crystal, system, functional, remark, result
interstitial C near the interface of HfO2/SiO2 on Si(001) (model 2), "0.1 Å into the amorphous SiO2 from interface 3, the second interface of SiO2 with HfO2, bonded to 2 O + 1 Si at charge +2, bonded to 1 Hf + 1 O + 1 Si at charge -1", HISS, one site in one model; a metastable level in HSE06; includes a wider rearrangement of the stack; not converged with the cell's size; the same calculation in HSE06 missed its lab check, transition level above valence band of Si (+2/+1) 0.73 eV; transition level above valence band of Si (+1/0) 0.73 eV
interstitial O near the interface of HfO2 on Si(001), "0.6 Å into the Si from interface 1, the upper (001) face of Si against HfO2, bonded to 2 Si at charge 0, bonded to 1 Hf + 1 Si at charge -2", TASK, one site in one model; one charge is only metastable; not converged with the cell's size; its depth differs with its charge; the same calculation in HSE06 missed its lab check, transition level above valence band of Si (0/-2) 2.13 eV
"H-decorated N_Si near the interface of SiO2 on Si(001), interface model 3", "depth in a-SiO2 = 0.8 Å, relative to interface 1", TASK, one site in one model; one charge is only metastable; the passivant doesn't stay bonded at the defect; its depth differs with its charge; the same calculation in HSE06 missed its lab check, transition level above valence band of Si (+2/+1) -0.11 eV; transition level above valence band of Si (+2/0) -0.95 eV; transition level above valence band of Si (+1/0) -1.79 eV
a Si vacancy with added 2 H near the interface of Si4O5N2 on Si(001), 3.4 Å into the Si from interface 1, HSE06, one site in one model; this method missed its lab check, transition level above valence band of Si (0/-1) 0.93 eV
interstitial hydrogen near the interface between Si3N4 and Si(111), "Δz = 0.3 Å into Si from interface 1, 1 N bonded in the +1 state, 1 Si in the -1 state", HSE06, one site in one model; one charge is only metastable; this method missed its lab check, transition level above valence band of Si (0/-1) 1.32 eV; transition level below conduction band of Si (0/-1) -0.20 eV; transition level above valence band of amorphous Si3N4 (0/-1) 2.81 eV; transition level below conduction band of amorphous Si3N4 (0/-1) 1.63 eV